Within r²SCAN, the monoclinic Fe7Ga3 (1 0 0) surface (space group C2/m) (slab thickness = 12.7 Å) is found to have a surface energy of 1.88 J/m2.